Calculated properties

[r2SCAN] NiAs-type PtSb [P63/mmc], (10-11) surface: work function = 4.63 eV
[r2SCAN+rVV10] Sc2TaB6 [P6/mmm], (21-31) surface: work function = 3.74 eV
[r2SCAN+rVV10] Y2SnSb [Cmcm], (101) surface: work function = 3.90 eV
[r2SCAN] SrMgPt [Pnma], (001) surface: work function = 2.48 eV
[PBEsol] Zr5Sb3S(21-32) surface [P63/mcm, no. 193]: work function = 3.87 eV
[r2SCAN] Pd5HgSb(111) surface [P4/mmm, no. 123]: work function = 4.73 eV
[r2SCAN] ZrTaOs(103) surface [Imma, no. 74]: work function = 3.92 eV
[r2SCAN] C15 TaV2(211) surface [Fd-3m, no. 227]: work function = 4.03 eV
[r2SCAN+rVV10] MoSi2-type Zr2Pd(110) surface [I4/mmm, no. 139]: work function = 3.87 eV
[r2SCAN] Hf3AuN(010) surface [Cmcm, no. 63]: work function = 4.72 eV
[r2SCAN] Ba5YO6 [C2/m], (10-1) surface: work function = 2.51 eV
[r2SCAN] Y4TaN5 [I4], (130) surface: work function = 1.67 eV
[r2SCAN] Mg2Rh3Sn [Cmmm], (131) surface: work function = 4.37 eV
[RPBE] Pd5B2 [C2/c], (201) surface: work function = 4.61 eV
[r2SCAN] Nb4CoSi(112) surface [P4/mcc, no. 124], spin-unpolarized: work function = 4.14 eV
[r2SCAN+D4] As3TeSe2(0001) surface [P-3m1, no. 164]: work function = 4.01 eV